formula; symmetry; case; theory; result
triclinic Ag4Zn2Si2SeSTe6; P1; -; MACE-MPA-0 (machine-learned potential); incompressibility 40 GPa
Mg4ZnS5; R3m; -1.5% uniaxial strain along [11-20]; GGA-PBEsol; "directionally averaged hole effective mass (harmonic mean) 0.632 mₑ; E_strained − E_unstrained 0.985 meV atom⁻¹; axial stress under uniaxial loading (tensile positive) -0.914 GPa"
tetragonal RhAg3Pd2; P4/mmm; -; MACE-MPA-0 (machine-learned potential); V/N 16 Å^3/atom
orthorhombic Zn2Cd2SSe2Te; Amm2; -; r²SCAN; directionally averaged hole effective mass (harmonic mean) 0.247 mₑ
tetragonal Na2TlNbO4; I-42m; +2% biaxial strain in the (110) plane, other dimensions held; HSE06+BSE; "ground-state direct-exciton binding energy 0.691 eV; lowest bright exciton energy 4.002 eV; BSE refractive index at 589 nm 2.150"
trigonal Mo6PtNi2; P-3m1; -; GGA-PBEsol; N(E) within ~0.2 eV of E_F 1.071 states/eV per atom
monoclinic LuTaSe4; P2/c; -; r²SCAN; d_avg (Se site to first-shell neighbours) 2.527 angstrom
tetragonal CaTi2In4; I4/mmm; -; LDA; V/N 21 Å^3/atom